Simulation summary

Fe$_7$Co$_5$PtNi (space group P4mm, tetragonal) by EAM (force field) (remark: doubtful: it relaxed to a cell whose proportions differ from the given one's by over 8%; without LO-TO splitting) → highest zone-center phonon frequency 287 cm⁻¹